Calculated properties

According to hybrid DFT (HSE06), Rb3NbO4 (I-42m) (+3% equibiaxial strain in (100)) has a calculated band gap of 4.6 eV.

At the HSE06+D3 level, InGeTe3 (R-3) shows a calculated smallest direct gap of 1.303 eV.

At the DFT-PBEsol level, HgMg2Zn2SeTe4 (Cm) (+1% equibiaxial strain in (010)) (remark: doubtful: the gap is so narrow that the bands may be inverted) shows a hole mass (harmonic mean over directions) of 0.122 m_e.

At the hybrid DFT (HSE06) level, BeHgGeSe4 (I-4) shows a formation energy of -0.5 eV per atom.

According to vdW-DF-cx, AgIn2PSe2 (I-4m2) has a volume of 28 Å³ per atom.

At the r²SCAN+D3(BJ) level, LaSnTe3 (P-31m) shows a density of 5.515 g/cm³, a mean distance to the nearest neighbour of 2.866 Å, a lattice constant a of 7.720 Å, a lattice constant c of 7.471 Å and a mean distance from the Sn site to its 4 nearest neighbours of 2.766 Å.

At the DFT-PBEsol level, BaGe3S4 (Cmmm) shows an elastic Debye temperature of 321.5 K.

According to CHGNet 0.3.0 (machine-learned potential), Ag2Li2MoO4 (C2/m) (remark: doubtful: it relaxed to a cell whose proportions differ from the given one's by over 8%; without LO-TO splitting) has a highest zone-center phonon frequency of 542 cm⁻¹.

At the DFT (LDA) level, Mn2Cu9Sb (P4/mmm) (under 3 GPa pressure) shows a density of states within about 0.4 eV of the Fermi level of 0.604 states/eV per atom, a spin polarisation near the Fermi level of -46.69 % and a largest spin moment on one atom of 3.360 μB.

At the DFT-PBEsol level, ScLuO3 (R-3c) shows a mean electron effective mass of 0.62 electron masses.

At the EAM (force field) level, MoPd4 (R-3m) shows an elastic constant C44 of 30.44 GPa, a Poisson's ratio (Hill average) of 0.392, a longitudinal speed of sound in a polycrystal of 4.196 km/s, a transverse speed of sound in a polycrystal of 1.770 km/s and an elastic Debye temperature of 240.1 K.

At the hybrid DFT (HSE06) level, Cd3HgS2Se2 (R3m) (+0.8% equibiaxial strain in (11-20)) shows a strain normal to the (11-20) plane of -0.752 %.

At the DFT-PBEsol level, Sn2GeSiP4 (I-4) shows a formation energy of 0.1 eV per atom.

According to DFT (r2SCAN), Sr8Ir4CoCu3 (R3m) has a net magnetic moment of 0.2 μB per atom.

At the DFT-PBEsol level, MgTiNi4 (F-43m) shows a lowest optical phonon at the zone centre (negative if imaginary) of 92.58 cm⁻¹.

At the AK13 level, tetragonal hafnium oxide (ε_[110] = -0.8%, uniaxial) (remark: doubtful) shows a hole mass (harmonic mean over directions) of 1.437 m_e.

At the OFR2 level, Cd2LaRh (Cmcm) shows a density of states within about 0.2 eV of the Fermi level of 0.541 states/eV per atom.

According to DFT-PBEsol, ordered ScZn2.5Hg0.5 (Amm2) has a formation energy of -0.3 eV per atom.

At the DFT (LDA) level, HgCu5 (P-62m) shows a density of states within about 0.2 eV of the Fermi level of 0.273 states/eV per atom.

At the rVV10 level, BaSrTiRuO6 (F-43m) shows a density of states within about 0.2 eV of the Fermi level of 0.234 states/eV per atom, a spin polarisation near the Fermi level of -88.85 % and a largest spin moment on one atom of 1.381 μB.

According to PET-OMat-S (machine-learned potential), Mg4Pt3Zn (P4/mmm) has an elastic constant C44 of 69.44 GPa, a Poisson's ratio (Hill average) of 0.315, a longitudinal speed of sound in a polycrystal of 4.076 km/s, a transverse speed of sound in a polycrystal of 2.119 km/s and an elastic Debye temperature of 278.8 K.

At the r²SCAN+D3(BJ) level, Mo3SSe5 (Cm) (+1.5% equibiaxial strain in (001)) (remark: doubtful) shows a mean electron effective mass of 0.66 electron masses.

According to DFT-PBEsol, Mg2SiSe4 (P-3m1) (remark: doubtful) has a static dielectric constant of 12.

At the DFT (r2SCAN) level, chalcopyrite cadmium germanium arsenide (I-42d) (-0.75% equibiaxial strain in (110)) shows a volume of 25 Å³ per atom.